Calculated properties

With PET-OMat-S (machine-learned potential), we obtain for RuGe2 (C2/m) (remark: without LO-TO splitting) a top optical phonon of 314 cm-1.